Be5Co (F-43m): theory against experiment

Lattice constant a. Calculations give 5.762 Å with r2SCAN and 5.748 Å with PBEsol. Measurements give 5.852 Å (UNi5 type).